When a surface Si atom (bonded to 3 O, and to F of the adsorbate; 1.2 Å below the adsorbate-free surface's top heavy atom) beside reacted HfF4 (split into F2Hf (on O) and 2 × F (on Si)) on dried amorphous SiO2, with strained, exposed Si and 1.4 free OH per nm² (coverage 0.69 per nm²) is calculated with PBEsol ΔSCF on r²SCAN+rVV10 geometries (remark: its lab check passed, but had no case like this; one small patch, and a learned potential made the glass; the surface is metastable, as it has a lower form; other products may be lower), the Si 2p3/2 BE (vs. E_vac of the adsorbate-free surface, one-point calibration to experiment) is 108.49 eV and the Si 2p3/2 binding energy shift relative to the substrate peak is -0.08 eV.

We ran HSE06 ΔSCF on r²SCAN+rVV10 geometries on a surface Si atom (bonded to 2 H and 2 Si; 0.1 Å above the adsorbate-free surface's top heavy atom) beside reacted F2 (split into 2 × F (on Si)) on hydrogen-passivated Si(100)-2×1 surface with a single H on every dimer atom (at a coverage of 0.85/nm²) (remark: other products may be lower) and found that its Si 2p3/2 BE (vs. E_vac of the adsorbate-free surface, one-point calibration to experiment) is 104.24 eV and its Si 2p3/2 binding energy shift relative to the substrate peak is 0.33 eV.

We ran r²SCAN ΔSCF on r²SCAN+rVV10 geometries on a surface Si atom (bonded to 3 Co and 3 Si, and to Co of the adsorbate; 0.1 Å above the adsorbate-free surface's top heavy atom) beside reacted Co2(CO)8 (split into 2 × C4CoO4 (on Co and Si)) on adsorbate-free (111) surface of CoSi2 with Si/Co/Si as its top three atomic layers (at a coverage of 0.91/nm²) (remark: its lab check passed, but had no case like this; other products may be lower) and found that its Si 2p3/2 binding energy (referenced to the Fermi level, calibrated to one measured line) is 99.08 eV, its Si 2p3/2 binding energy shift relative to the substrate peak is -0.31 eV, its initial-state component of the Si 2p3/2 binding energy shift with respect to the substrate line is -0.11 eV and its ΔBE_final(Si 2p3/2) vs. substrate peak is -0.20 eV.

We ran PBEsol ΔSCF on r²SCAN+rVV10 geometries on a surface Si atom (bonded to 4 Ni and Si, and to N of the adsorbate; level with the adsorbate-free surface's top heavy atom) beside intact adsorbed N2H4 on pristine NiSi(010) in the Pnma setting with b as the smallest lattice parameter (at a coverage of 0.89/nm²) (remark: its lab check passed, but had no case like this; the thin slab distorts; the surface is metastable, as it has a lower form; at best metastable, as a reacted form is lower) and found that its Si 2p3/2 binding energy (referenced to the Fermi level, calibrated to one measured line) is 99.96 eV and its Si 2p3/2 binding energy shift relative to the substrate peak is 0.19 eV.

We ran r²SCAN ΔSCF on r²SCAN+rVV10 geometries on a surface Si atom (bonded to 3 N, and to Cl of the adsorbate; 0.3 Å below the adsorbate-free surface's top heavy atom) beside intact adsorbed SiMe3Cl on bare β-Si3N4 (0001) surface (at a coverage of 0.67/nm²) (remark: its lab check passed, but had no case like this; the surface is metastable, as it has a lower form; at best metastable, as a reacted form is lower) and found that its Si 2p3/2 BE (vs. E_vac of the adsorbate-free surface, one-point calibration to experiment) is 107.24 eV, its Si 2p3/2 binding energy shift relative to the substrate peak is 0.43 eV, its initial-state component of the Si 2p3/2 binding energy shift with respect to the substrate line is 0.49 eV and its ΔBE_final(Si 2p3/2) vs. substrate peak is -0.06 eV.

We ran r²SCAN ΔSCF on r²SCAN+rVV10 geometries on a Si atom (bonded to 3 Ru of the surface) of intact adsorbed SiH3 on bare (0001)-oriented ruthenium surface (at a coverage of 0.99/nm²) (remark: its lab check passed, but had no case like this; at best metastable, as a reacted form is lower) and found that its Si 2p3/2 binding energy (referenced to the Fermi level, calibrated to one measured line) is 99.09 eV.